r²SCAN+rVV10 predicts that InBiO2 (P63/mmc, #194) has an E_form of -1.42 eV atom⁻¹.
r²SCAN gives Fe3Sr2PoO6 (I-42m, #121) an E_form of -2.03 eV atom⁻¹.
r²SCAN+U gives manganese monoxide (P21/c, #14) an E_form of -1.93 eV atom⁻¹. In experiments on MnO (Fm-3m), the formation enthalpy is -389.1 kJ/mol, or -2.0164 eV/atom (298 K).
r²SCAN gives Y4B3 (Pmm2, #25) an E_form of -0.37 eV atom⁻¹.
r²SCAN predicts that Li7O3 (Pmmn, #59) has an E_form of -1.77 eV atom⁻¹.
r²SCAN gives ZrReB3 (Cmcm) an E_form of -0.67 eV atom⁻¹.
r²SCAN+rVV10 predicts that AlTiS3 (R32) (no spin) has an E_form of -1.35 eV atom⁻¹.
r²SCAN predicts that In2FeMnO6 (Pc, #7) has an E_form of -1.80 eV atom⁻¹.
r²SCAN gives Cu3YO6 (C2/c, #15) an E_form of -1.42 eV atom⁻¹.
r²SCAN gives MgLu3N (Pm-3m, #221) an E_form of -0.81 eV atom⁻¹.
r²SCAN gives MnBaSbSe4 (Pnnm, #58) an E_form of -1.07 eV atom⁻¹.
r²SCAN gives Zr2AgSi (Cmcm) an E_form of -0.49 eV atom⁻¹.
r²SCAN predicts that TiZr5N2 (Pmn21, #31) has an E_form of -1.03 eV atom⁻¹.
r²SCAN predicts that LiCs7Ge8 (Pa-3, #205) has an E_form of -0.34 eV atom⁻¹.
r²SCAN+U gives Cu2Nd2O5 (Pbam, #55) an E_form of -2.40 eV atom⁻¹.
r²SCAN+rVV10 gives ZrAsTe (Immm, #71) an E_form of -1.04 eV atom⁻¹.